r²SCAN+rVV10 run on NbSb5O6 [I4/mmm] (remark: doubtful: the cell and its end members may not have kept one structure) finished: NbO–SbO mixing energy (Pm-3m endmembers as reference) = 35.8 meV per atom